Calculated properties

MgCd3O4 (magnesium cadmium oxide) (No. 215)
functional: PBEsol
mass density: 5.860 g/cm^3
mean distance to the closest neighbouring atom: 2.063 Å
cell length a: 4.941 Å
mean separation ⟨d⟩ between cadmium and its 4 closest neighbors: 2.196 Å
mean separation ⟨d⟩ between magnesium and its 4 closest neighbors: 1.983 Å

In2SSe (No. 186), freestanding sheet, 3 layers
functional: PBEsol+D3(BJ)
remark: doubtful
ionization energy: 5.97 eV

CSi3 (P3m1), (11-20) surface, 3.4 Å film
functional: PBE
electron affinity: 4.44 eV

LiBeAs (lithium beryllium arsenide) (No. 129)
functional: PBEsol
calculated E_g: 0.94 eV